DFT results

DFT (PBE) gives potassium silver oxide (KAgO) (R3m, #160) (remark: doubtful: the result may have an error that comes from the set-up or the analysis) a first-shell ⟨d⟩ at the K site of 3.068 Å.